DFT results

## carbon (C) (space group Fd-3m), Mg–vacancy pair (Mg_{C}–V_{C}), charge +1, spin 3/2, about C2h symmetry, nucleus: C with 4 C at 1.53 to 1.55 Å, 2.4 Å from the atom with the most spin, mean of 2 alike
HSE06 results
remark: a state with opposed spins is lower; the ground state is unsure
¹³C hyperfine A-tensor eigenvalue closest to zero: 6.66 MHz
intermediate-magnitude principal value of the ¹³C hyperfine tensor: 6.82 MHz
principal ¹³C hyperfine coupling constant of largest magnitude: 11.5 MHz
core contribution to A_iso(¹³C): -1.52 MHz

## bare TiN(100) surface, ordered monolayer of the carboxylic acid C7H5F9O2 (R-COOH → RCOO* + ½ H2, R = 1H,1H,2H,2H-perfluorohexyl)
r²SCAN+rVV10 on rev-vdW-DF2 geometries results
remark: this kind of calculation missed its lab check
molecular areal density of lowest energy per molecule (candidates 2.8, 3.2 and 3.74): 3.20 molecules/nm²

## α-cristobalite SiO2(101) with 4.9 Q³ silanols/nm², Ru atom (in C5H5O3Ru; bonded to 3 C, and to 2 O of the surface) of the adsorbed product of the step O-Ru(C5H5)* + O3 → O-Ru(C5H5O3)* (earlier: RuCp2 binds at O-H and loses Cp as CpH), coverage = 0.61/nm2
HSE06 ΔSCF on r²SCAN+rVV10 geometries results
remark: its lab check passed, but had no case like this; its calibration, in a metal, may not carry over; the product may have lower forms; about the mean of a spin-split line; less sure for a transition metal in a compound
Ru 3d5/2 binding energy (referenced to the vacuum level of the adsorbate-free surface, calibrated to one measured line): 287.25 eV

## interstitial H atom near the interface of a Si4O5N2 layer on Si(001), 1.3 Å from interface 1 into the Si, q = +1: bonded to 1 N, q = -1: bonded to 1 Si
HSE06 results
remark: one site in one model; one charge is only metastable; its rebonding leaves an atom further out short of a bond; its depth differs with its charge; this method missed its lab check; includes rebonding
vertical trap level E_T − E_V(Si) for charge 0 → +1: -0.07 eV
E_relax after vertical transition (0 → +1): 1.58 eV
mass-weighted structural difference between the equilibrium geometries in charge states +1 and 0: 7.2 amu^½ Å

## N_O near the a-HfO2/a-InGa3Zn2O8 interface, 2.3 Å from interface 1 on the amorphous InGa3Zn2O8 side
r2SCAN results
remark: one site in one model; the glass itself may hold the carrier; includes a wider rearrangement of the stack; its depth differs with its charge; the same calculation in HSE06 missed its lab check
(+5/+4) charge transition level above the a-InGa3Zn2O8 VBM: 0.19 eV
(+4/+1) charge transition level above the a-InGa3Zn2O8 VBM: 1.35 eV
(+4/0) charge transition level above the a-InGa3Zn2O8 VBM: 1.32 eV

## the gas-phase oxidative addition RhCl(CO)2 + H2S → RhH(SH)Cl(CO)2
ωB97X-D3(BJ) results
molar activation entropy from infinitely separated reactants along the singlet reaction path at 1 bar and 298 K: -157.9 J/(mol K)
zero-point energy correction to the activation enthalpy from separated reactants (singlet pathway): 3.7 kJ/mol

## SiH(CH3)3(a) → SiH(CH3)2(a) + CH3(a) on fluorine-precovered iridium (111) at 11.6 F nm⁻², in-plane cell area 1.03 nm²
harmonic transition-state theory on RPBE//rev-vdW-DF2 results
remark: any barrier to entering the layer is left out; only an estimate, as no saddle converged; may be too fast, as any rise to the separated fragments isn't counted
log10 of the reactive sticking probability at 300 °C, assuming no blocking by the layer: -9.4

## reaction Pt(CH3)3(Cp)* → Pt(CH3)3* + (Cp)* on Si-terminated PtSi(011) (axes b < a < c) precovered with 5.7 Cl per nm², in-plane cell area 1.58 nm²
rev-vdW-DF2 results
remark: the surface itself rearranges; the layer rearranges into a higher form than its reference, and a lower one may exist; DFT didn't follow the whole path
Pt–C distance in the transition state, breaking bond: 2.33 angstrom
abs(ν_imag) at the TS, rigid slab: 40 cm^-1
net charge on the adsorbate at the saddle point (Bader partitioning): 0.13 e
zero-point vibrational energy correction to the forward reaction barrier: 0.00 eV